First-principles data

crystal	space group	functional	average volume per atom [Å3/atom]
Hf2CrIn	P4/mmm	PET-OMat-S (machine-learned potential)	19.3
TaNbCr3Ni	P2/m	DFT-PBEsol	13.2
Ga₄Al₂P₄SbAs	Cmmm	SevenNet-l3i5 (machine-learned potential)	18.1
SrCa7Ni4	P1	PET-OMat-S (machine-learned potential)	29.4
InAlBP3	Imm2	DFT-r2SCAN	18.9
Hf₄NbMoC₄N₂	C2	PET-MAD-S 1.6 (machine-learned potential)	11.6
SnSi3O8	P3m1	rigid-ion Morse (force field)	19.6
Li4SrBi2	R-3m	PET-MAD-S 1.6 (machine-learned potential)	24.6